Computed values

Si₀.₅Ge₀.₅(100)-(2×1) with one H per dimer atom, after taking up 1.6 HCl per nm², cell area 1.23 nm² by r2SCAN+rVV10 (remark: a rebuilt layer, which a real surface needn't reach; from a provisional projection; one random arrangement of the alloy) -> average H–Si ICOHP of added H bonded to 1 Si -6.01 eV, mean hydrogen–silicon bond order (ICOBI) for added hydrogen bound to 1 Si 0.94
silicon (110) surface, fully hydrogen-terminated with one H per top Si atom, after adsorbing 3.2 HF per nm², cell area 1.25 nm² by r2SCAN+rVV10 (remark: a rebuilt layer, which a real surface needn't reach; from a provisional projection) -> average H–Si ICOHP of added H bonded to 1 Si -6.18 eV, mean hydrogen–silicon bond order (ICOBI) for added hydrogen bound to 1 Si 0.93